First-principles data

formula & symmetry & system & functional & remark & result \\
\hline
bixbyite In2O3 & Ia-3 & As on In's site, S6-symmetric In site, charge +2, no free-carrier scattering, 1e20 defects/cm³ & r²SCAN + T-matrix and Boltzmann transport & this method missed its lab check on dopants that give free carriers; the defect's scattering is probably a little low & LTC at room temperature with the defect modelled solely by changes in interatomic force constants 12.5 W/m·K \\
zinc-blende GeSi & - & Al$_{\mathrm{Si}}$ center, ordered approximant, net defect charge -1 e, 1×10²⁶ defects/m³, e-ph scattering omitted & HSE06 (partly with r²SCAN force constants) + T-matrix and Boltzmann transport & the same calculation in r2SCAN missed its lab check on dopants that give free carriers; the change in the bonds probably reaches beyond the atoms calculated; the real, disordered material conducts heat much less well & phonon thermal conductivity k$_{ph}$ at room temperature for a Casimir length of 20 nm 9.58 W/m·K; phonon thermal conductivity k$_{ph}$ at room temperature for a Casimir length of 100 nm 23.8 W/m·K; phonon thermal conductivity k$_{ph}$ at room temperature for a Casimir length of 1000 nm 54.1 W/m·K \\